Within r2SCAN+rVV10, As₂Te₂S (No. 2) is found to have an electron m* at 2° relative to the a axis of 0.14 m₀, an effective mass of electrons (16° from the normal to the a–c plane) of 0.75 m₀ and an effective mass mn* for electrons 20° away from the c axis of 1.1 m₀. Within r2SCAN+rVV10, BaAu₂Te₂ (No. 141) is found to have an electron mass m* in the basal (ab) plane of 0.43 m₀ and an electron effective mass along the c axis of 0.21 m₀.